| Crystal | Space group | expt. | Functional | Result |
|---|---|---|---|---|
| monoclinic La2TiO3S2 | Cm | - | r²SCAN | density 4.79 g/cm³ |
| hexagonal CaGaSi | P63/mmc | - | r²SCAN | density 3.57 g/cm³; energy above competing phases 10 meV/atom; cohesive energy 3.72 eV/atom; states at Fermi level 0.29 per eV per atom |
| Cu3Au-type MgPt3 | - | - | r²SCAN | density 16.70 g/cm³; energy above competing phases -45 meV/atom; cohesive energy 5.31 eV/atom; states at Fermi level 0.94 per eV per atom |
| rhombohedral HgSnF6 | R-3 | - | r²SCAN | density 5.91 g/cm³; energy above competing phases -32 meV/atom; cohesive energy 3.42 eV/atom |
| triclinic Zn2Pt3O8 | P-1 | - | r²SCAN | density 9.19 g/cm³; energy above competing phases 32 meV/atom; cohesive energy 4.21 eV/atom |
| cubic Li2RhAs | F-43m | - | r²SCAN | density 6.13 g/cm³; energy above competing phases 109 meV/atom; cohesive energy 3.45 eV/atom; states at Fermi level 0.48 per eV per atom |
| monoclinic sodium antimony disulfide (NaSbS2) | Pm | NaSbS2 (β, NaCl type, high-temperature modification, Fm-3m): density 3.6 g/cm³ (X-ray density) | r²SCAN | density 3.57 g/cm³; energy above competing phases 31 meV/atom; cohesive energy 3.16 eV/atom |
| monoclinic tantalum trisulfide (TaS3) | P21/m | TaS3 (phase not stated): density 5.959 g/cm³ (x-ray) | r²SCAN+rVV10 | density 6.37 g/cm³; cohesive energy 5.31 eV/atom; states at Fermi level 0.226 per eV per atom |
| tetragonal NaIr2Si2 | I4/mmm | - | GGA-PBEsol | density 9.54 g/cm³; states at Fermi level 0.48 per eV per atom |
| trigonal AuSnSb7 | P3m1 | - | r²SCAN | density 7.41 g/cm³; cohesive energy 2.71 eV/atom; states at Fermi level 0.367 per eV per atom |
| orthorhombic ZrNbBC | Cmcm | - | GGA-PBE | density 6.92 g/cm³; energy above competing phases 45 meV/atom; cohesive energy 7.61 eV/atom; states at Fermi level 0.33 per eV per atom |
| tetragonal Pb3LaO4Cl | I4mm | - | r²SCAN+rVV10 | density 7.97 g/cm³; energy above competing phases 23 meV/atom; cohesive energy 4.94 eV/atom |